Calculated properties

HSE03 gives A15 tungsten(110) (15.1 Å film) (remark: doubtful: it includes the strain energy of another functional's geometry) a surface energy σ of 4.02 J m-2. In the lab, W (Im-3m) shows a mean surface energy of 2.9 J/m² (crystal-vapour).
PBEsol gives a neutral vacancy on the gallium sublattice (6-fold site) in Y3Cu2Ga7 (space group No. 166) (48-atom cell, from the pure elements) an E_form of 1.55 eV.